DFT results

compound, symmetry, case, method, remark, result
Ga4Rh4Ca3, I-43m, compare: mixture, LDA against the same mixture relaxed again, -, energy in LDA above the mixture of its competing phases 35 meV per atom
Mn3Pt5, Cmmm, (221) surface, DFT (r2SCAN), "on (221), with the saddle 0.38 eV below the gas", barrier to splitting gaseous H2S in r2SCAN 0.00 eV
Pt2Ca5, C2/c, "neutral Pt monovacancy (VPt), Pt-rich growth conditions", DFT (r2SCAN), -, formation energy 2.74 eV
ZnSrB2O5, C2, -, hybrid DFT (HSE06), -, computed least direct gap 6.12 eV
Tl7KS8O24F8, Cm, -, hybrid DFT (HSE06), -, formation energy -1.56 eV/atom
InZr2Te4, P2/m, -, DFT (r2SCAN), -, shear modulus 17 GPa; Young's modulus 42 GPa
P4O7S, P-1, -, r2SCAN+rVV10, -, bulk modulus 12 GPa
Bi5AuSr8, I-4, -, r2SCAN+rVV10, -, elongation of the equilibrium shape 1.08; flatness of the equilibrium shape 1; share of the equilibrium shape on its main form of face 26 %; mean surface energy of the equilibrium shape 0.67 J/m²; formation energy of a 5 nm particle -0.885 eV per atom; sphericity of the equilibrium shape 0.96
Al7Fe5Th(110) surface, Imm2, -, DFT (r2SCAN), -, surface energy 1.87 J/m2
Mg2BaF6, P4/mmm, -, hybrid DFT (HSE06), -, computed least direct gap 9.53 eV
In4CdAs4Se, R3m, -, DFT (r2SCAN), -, bulk modulus 56 GPa
GaNa5Ge2, P21/m, -, DFT (r2SCAN), -, bulk modulus 22 GPa